Simulation summary

- a-SiN:H with 20 at.% H (Si44N62H26 model), reaction Si-H + H2 → Si-H + H2 of one molecule with one Si-H bond, at one 1.47 Å bond picked as typical, with the attacked Si bonded to 1 H and 3 N, and the leaving H to 1 Si, in the product: r2SCAN+rVV10 (remark: the glass is a bond-switching model) Si···H separation of the attacked centre and the guest molecule's attacking atom 1.47 Å